Computed values

| Crystal | Symmetry | Theory | Modulus of rigidity [GPa] | Modulus of elasticity in tension [GPa] |
|---|---|---|---|---|
| tetragonal BiZnSb | P41212 | r²SCAN | 20 | 51 |
| orthorhombic AlScGe | Cmcm | r²SCAN | 63 | 155 |
| BiCu4Ti2TaO12 | P1 | r2SCAN+U | 78 | 204 |
| tetragonal SnIn3Zn2 | P-4m2 | r²SCAN | 10 | 27 |
| cubic In2Ir4Nb3Sb3 | P-43m | r2SCAN+rVV10 | 67 | 180 |
| cubic NbAlLaKO6 | F-43m | r²SCAN | 111 | 278 |
| monoclinic Mn3CrDy3CaB16 | Pm | r²SCAN | 193 | 429 |
| orthorhombic VTaO5 | Pnma | r2SCAN+D4 | 47 | 124 |
| triclinic C29H4 | P-1 | r2SCAN+rVV10 | 105 | 253 |
| hexagonal ScCaB4 | P6/mmm | r²SCAN | 154 | 348 |
| KV4O10F | Cmc21 | r²SCAN | 30 | 72 |
| Ba2Mg4Bi3Sb | P3m1 | r²SCAN | 25 | 61 |
| tetragonal Cu2SCl | P-4m2 | r²SCAN | 17 | 46 |
| tetragonal Ni2CsGe2 | I4/mmm | r²SCAN | 8 | 23 |
| cubic IrScLiSb | F-43m | r²SCAN | 69 | 177 |
| orthorhombic sodium cuprate(III) | Pmmn | r2SCAN+U | 43 | 108 |